{"formula": "gaseous SnCp", "case": "name: (cyclopentadienyl)tin", "xc": "B2GP-PLYP-D3(BJ)//ωB97X-D3(BJ)", "remark": "not checked against measurements", "vertical ionization potential [eV]": 5.72, "adiabatic ionisation energy [eV]": 5.09, "E(neutral) − E(anion) with both at the neutral equilibrium geometry [eV]": 0.32, "adiabatic electron affinity (rearranged anion) [eV]": 0.78, "anion vertical detachment energy (after anion rearrangement) [eV]": 1.17}
{"formula": "bare ruthenium (0001) substrate", "case": "band of the C-H stretch of CH3 bonded to Ru and Si (the highest in wavenumber of 3 such; 2 modes per cell) at the reacting site before the step Cl* + SiMe3* → SiMe3Cl (earlier: SiMe3Cl dissociates at its bond to Cl), 1.0 nm² cell", "xc": "DFT (PBEsol)", "remark": "such values missed their lab check in r2SCAN+rVV10", "intensity-weighted band center in the harmonic approximation [cm⁻¹]": 2963}
{"formula": "the gas-phase reaction BiH2(vinyl) → BiH2 + vinyl", "xc": "a collision-limit estimate on PBE0-D3(BJ)", "remark": "not checked against measurements", "upper limit of log10 k∞ (k∞ in s⁻¹) at 200 °C": -7.0, "upper limit of log10 k∞ (k∞ in s⁻¹) at 300 °C": -2.6, "upper limit of log10 k∞ (k∞ in s⁻¹) at 400 °C": 0.5}
{"formula": "gaseous RuH2(PF3)3", "case": "name: dihydridotris(trifluorophosphine)ruthenium", "xc": "r²SCAN-D4//ωB97X-D3(BJ)", "remark": "not checked against measurements", "vertical ionization potential [eV]": 9.66, "adiabatic ionization energy (rearranged cation) [eV]": 8.11, "E(neutral) − E(anion) with both at the neutral equilibrium geometry [eV]": 1.65, "EA_ad [eV]": 2.36, "vertical detachment energy of the anion [eV]": 3.10}